Computed values

r2SCAN+rVV10 run on SrYSb in I4/mmm finished: local magnetic moment on Sr = 0.03 Bohr magnetons, local magnetic moment on Y = 0.38 Bohr magnetons
r²SCAN run on Na2(O2)Cl in C2/m finished: local magnetic moment on O = 0.32 Bohr magnetons
r2SCAN+U run on MnTi3O8 in P6_3mc finished: local magnetic moment on Mn = 2.64 Bohr magnetons
r²SCAN run on Co4Ni15Pt in P4/mmm finished: local magnetic moment on Pt = 0.30 Bohr magnetons
r2SCAN+U+rVV10 run on NiNCl2 in C2/m finished: local magnetic moment on Ni = 1.67 Bohr magnetons
r²SCAN run on TiCrMnIr in F-43m finished: local magnetic moment on Ti = 0.46 Bohr magnetons, local magnetic moment on Cr = -2.65 Bohr magnetons, local magnetic moment on Mn = 3.84 Bohr magnetons, local magnetic moment on Ir = 0.28 Bohr magnetons
r²SCAN run on NiAs-type MnSb in P6_3/mmc finished: local magnetic moment on Mn = 3.88 Bohr magnetons, local magnetic moment on Sb = -0.17 Bohr magnetons; vs experimental value: ordered moment = 3.3 μB (NiAs type, powder, for Mn, 293 K, magnetic form factor extrapolated to zero scattering vector, neutron diffraction), ordered moment = 0.3 μB (for Sb, induced, antiparallel to Mn moment, neutron diffraction)
r²SCAN run on Sr3RhN3 in P6_3/m finished: local magnetic moment on Rh = 0.19 Bohr magnetons, local magnetic moment on N = 0.09 Bohr magnetons
r²SCAN run on HfMnRh2 in Fm-3m finished: local magnetic moment on Hf = -0.03 Bohr magnetons, local magnetic moment on Mn = 4.10 Bohr magnetons, local magnetic moment on Rh = 0.40 Bohr magnetons
r²SCAN run on Co6NiPd in C2/m finished: local magnetic moment on Ni = 0.71 Bohr magnetons, local magnetic moment on Pd = 0.28 Bohr magnetons
r2SCAN+rVV10 run on Y8SnSb5 in I-4 finished: local magnetic moment on Sn = -0.07 Bohr magnetons
r2SCAN+rVV10 run on GdTa6Cl18 in R-3 finished: local magnetic moment on Gd = 6.95 Bohr magnetons, local magnetic moment on Ta = 0.06 Bohr magnetons